DFT results

GePtO$_{4}$ (I4$_{1}$md) by vdW-DF-C09 → m$_{e}$* 0.43 mₑ
PbBr$_{3}$ (C2/m) by DSH+SOC → calculated band gap 3.22 eV